Calculated properties

Task: estimate the rev-vdW-DF2 result for SiHF3(ads) on TaSi2(10-12) with Si termination (remark: some starts fell apart, so it may be short-lived).
Answer: longest F-Si bond length within the adsorbate 1.59 Å and Si-H bond length within the adsorbate 1.47 Å